Computed values

compound & system & functional & remark & kt2 (electromechanical coupling) [%] \\
\hline
wurtzite-structure AlN containing 8.33 at.% calcium and 8.33 at.% titanium relative to total cations & (0001) thin film under -2% biaxial strain, one quasirandom Al40Ca4Ti4N48 supercell & LDA & the same calculation in r2SCAN+rVV10 missed its lab check & 5.4 \\
Al0.67Sc0.33N in the wurtzite structure with 2.08% C and 2.08% O anion substitution & zero stress, one Al32Sc16CN46O special quasirandom structure (SQS) & HSE06 & the same calculation in r2SCAN+rVV10 missed its lab check & 20.8 \\
Be-doped wurtzite ZnO with Be on 50% of cation sites & zero stress, one Zn24Be24O48 special quasirandom structure (SQS) & HSE06 & not checked against measurements; functionals disagree widely & 0.1 \\
wurtzite-structure Al0.75Sc0.25N containing 8.33 at.% magnesium and 8.33 at.% zirconium relative to total cations & zero stress, one Al28Sc12Zr4Mg4N48 special quasirandom structure (SQS) & r2SCAN & the same calculation in r2SCAN+rVV10 missed its lab check & 22.4 \\
La-doped wurtzite AlN with La on 33.3% of cation sites & (0001) thin film under +2% biaxial strain, one quasirandom Al32La16N48 supercell & r2SCAN & the same calculation in r2SCAN+rVV10 missed its lab check & 4.0 \\
wurtzite AlN with Ca on 8.33% of the cation sites and Si on 8.33% of the cation sites & stress-free, one quasi-random Al40Ca4Si4N48 cell & r2SCAN+rVV10 & this method missed its lab check & 7.3 \\
wurtzite GaN with In on 16.7% of the cation sites & stress-free, one quasi-random Ga40In8N48 cell & LDA & not checked against measurements & 2.1 \\
La-doped wurtzite GaN with La on 33.3% of cation sites & (0001) thin film under +3% biaxial strain, one quasirandom Ga32La16N48 supercell & r2SCAN & not checked against measurements & 3.1 \\
wurtzite Al0.75Sc0.25N with Si on 4.17% of the cation sites and C on 4.17% of the anion sites & stress-free, one quasi-random Al34Sc12Si2C2N46 cell & r2SCAN & the same calculation in r2SCAN+rVV10 missed its lab check & 16.6 \\
wurtzite Al0.75Sc0.25N:Hf with 6.25% cation-site substitution and 2.08% of cation sites vacant for charge compensation & (0001) thin film under +1% biaxial strain, one quasirandom Al32Sc12Hf3N48 supercell & PBEsol & the same calculation in r2SCAN+rVV10 missed its lab check & 29.6 \\
wurtzite Al0.75Sc0.25N with La on 16.7% of the cation sites & (0001) film at -2% biaxial strain, one quasi-random Al28Sc12La8N48 cell & r2SCAN & the same calculation in r2SCAN+rVV10 missed its lab check & 5.5 \\
wurtzite-structure GaN containing 16.7 at.% zinc and 16.7 at.% titanium relative to total cations & (0001) thin film under +2% biaxial strain, one quasirandom Ga32Zn8Ti8N48 supercell & LDA & not checked against measurements & 5.9 \\
B-doped wurtzite AlN with B on 8.33% of cation sites & (0001) thin film under +1% biaxial strain, one quasirandom Al44B4N48 supercell & r2SCAN+rVV10 & this method missed its lab check & 7.7 \\
wurtzite-structure AlN containing 8.33 at.% zinc and 8.33 at.% silicon relative to total cations & (0001) thin film under -1% biaxial strain, one quasirandom Al40Zn4Si4N48 supercell & r2SCAN+rVV10 & this method missed its lab check & 4.2 \\
Mg-doped wurtzite BeO with Mg on 4.17% of cation sites & zero stress, one Be46Mg2O48 special quasirandom structure (SQS) & r2SCAN & not checked against measurements & 0.6 \\
wurtzite Zn0.67Mg0.33O with Al on 12.5% of the cation sites and compensating vacancies on 6.25% of the cation sites & stress-free, one quasi-random Zn23Mg16Al6O48 cell & HSE06 & not checked against measurements & 15.1 \\
wurtzite-structure AlN containing 16.7 at.% zinc and 16.7 at.% titanium relative to total cations & (0001) thin film under -1% biaxial strain, one quasirandom Al32Zn8Ti8N48 supercell & LDA & the same calculation in r2SCAN+rVV10 missed its lab check & 6.2 \\
wurtzite AlN doped with 8.33% In on the cation sites, with the dopants aligned in continuous columns along the c axis & unstrained Al44In4N48 supercell & r2SCAN+rVV10 & this method missed its lab check & 6.1 \\
w-Ga0.75Sc0.25N with mutually compensating cation and nitrogen vacancies (2.08% and 2.08% of the respective sublattices) & zero stress, one Ga35Sc12N47 special quasirandom structure (SQS) & r2SCAN & not checked against measurements & 5.7 \\
Sc-doped wurtzite GaN with Sc on 50% of cation sites & (0001) thin film under -2% biaxial strain, one quasirandom Ga24Sc24N48 supercell & r2SCAN+rVV10 & not checked against measurements & 11.7 \\
wurtzite GaN with Li on 8.33% of the cation sites and Ta on 8.33% of the cation sites & stress-free, one quasi-random Ga40Li4Ta4N48 cell & r2SCAN+rVV10 & not checked against measurements & 1.9 \\
wurtzite Al0.75Sc0.25N:Hf with 6.25% cation-site substitution and 2.08% of cation sites vacant for charge compensation & zero stress, one Al32Sc12Hf3N48 special quasirandom structure (SQS) & r2SCAN & the same calculation in r2SCAN+rVV10 missed its lab check & 19.6 \\
Gd-doped wurtzite AlN with Gd on 8.33% of cation sites & (0001) thin film under -2% biaxial strain, one quasirandom Al44Gd4N48 supercell & PBEsol & the same calculation in r2SCAN+rVV10 missed its lab check & 4.8 \\
wurtzite Al0.67Sc0.33N with Ga on 16.7% of the cation sites & (0001) film at +1% biaxial strain, one quasi-random Al24Sc16Ga8N48 cell & r2SCAN+rVV10 & this method missed its lab check & 23.5 \\
wurtzite ZnO with Cd on 25% of the cation sites & (0001) film at -2% biaxial strain, one quasi-random Zn36Cd12O48 cell & LDA & not checked against measurements; the gap is narrow, which makes responses unsure & 5.5 \\
wurtzite GaN with Ca on 16.7% of the cation sites and Hf on 16.7% of the cation sites & (0001) film at 0% biaxial strain, one quasi-random Ga32Ca8Hf8N48 cell & LDA & not checked against measurements & 7.8 \\
wurtzite GaN with Sc on 16.7% of the cation sites, with the dopants filling whole columns along c & stress-free, Ga40Sc8N48 cell & r2SCAN & not checked against measurements & 3.8 \\
wurtzite-structure GaN containing 16.7 at.% magnesium and 16.7 at.% titanium relative to total cations & zero stress, one Ga32Mg8Ti8N48 special quasirandom structure (SQS) & HSE06 & not checked against measurements & 3.5 \\
wurtzite-structure Al0.75Sc0.25N containing 4.17 at.% calcium and 4.17 at.% zirconium relative to total cations & zero stress, one Al32Sc12Zr2Ca2N48 special quasirandom structure (SQS) & PBEsol & the same calculation in r2SCAN+rVV10 missed its lab check & 19.5 \\
wurtzite-structure GaN containing 16.7 at.% zinc and 16.7 at.% zirconium relative to total cations & (0001) thin film under -2% biaxial strain, one quasirandom Ga32Zn8Zr8N48 supercell & PBEsol & not checked against measurements & 3.6 \\
AlN (wurtzite), Sc content 41.7% of all cation sites, Sc in alternate (0001) layers only & unstrained Al28Sc20N48 supercell & PBEsol & the same calculation in r2SCAN+rVV10 missed its lab check & 17.8 \\
wurtzite-structure AlN containing 33.3 at.% calcium and 16.7 at.% vanadium relative to total cations & zero stress, one Al24Ca16V8N48 special quasirandom structure (SQS) & PBEsol & the same calculation in r2SCAN+rVV10 missed its lab check & 2.9 \\